compound, theory, remark, E_a for hopping along the fast-diffusion direction [eV]
Ta adatom on Cu(111), RPBE, the same calculation in r2SCAN+rVV10 missed its lab check on barriers, 0.037